Computed values

1. VZn2O4 (C2/m, #12): r2SCAN+U magnetic moment 0.14 Bohr magnetons per atom
2. Ta2CaCs2O7 (I4/mmm, #139): DFT-r2SCAN m_e* (∥ ab) 0.32 m_e
3. Ni3Cr2Sb(PO4)6 (R3): r2SCAN+U single-crystal elastic constant C11 220 GPa, single-crystal elastic constant C12 123 GPa, single-crystal elastic constant C13 95.6 GPa, single-crystal elastic constant C33 199 GPa, single-crystal elastic constant C44 50.4 GPa, single-crystal elastic constant C14 6.6 GPa
4. PbRb2Si2O7 (C2/c, #15): DFT-r2SCAN electron m* at 7° relative to the a axis 0.59 m_e, m_e* along b 0.90 m_e, m_e* (7° from c*) 1.0 m_e